{"compound": "Sr2RuCrO6", "space_group": "I4/m", "method": "PBE+U", "lattice constant a [Å]": 5.579, "lattice constant c [Å]": 7.909}
{"compound": "CoVSi2", "space_group": "P4/mmm", "method": "PBE", "lattice constant a [Å]": 3.802, "lattice constant c [Å]": 3.268, "density [g/cm³]": 5.837, "mean distance to the nearest neighbour [Å]": 2.507}